atomic Al overlayer on RuAl(110) with both Al and Ru exposed, slab cell with a surface area of 1.01 nm² by RPBE//rev-vdW-DF2 (remark: not checked against measurements; at best metastable in rev-vdW-DF2) -> average formation energy per adsorbate at a coverage of 13.8 nm⁻², relative to bulk Al -0.59 eV
clean Ru(0001) surface, reaction C2H5O* + H2 → EtOH + H* at a full inhibitor layer of ethanol (bound by EtOH → C2H5O* + ½ H2; 5.7 per nm²), in-plane cell area 1.57 nm² by optB88-vdW//r2SCAN+rVV10 (remark: r2SCAN+rVV10 missed its lab check on layers' densities and losses; a barrierless path may exist; a higher saddle may lie on the way) -> transition-state energy relative to the separated reactants 0.27 eV, largest on-path barrier, referenced to a local minimum along the path 1.11 eV